Task: estimate the r²SCAN result for tetragonal Mg₈Ni₇RuRh₈In₈ (space group I4̄m2).
Answer: ΔEf -0.39 eV atom⁻¹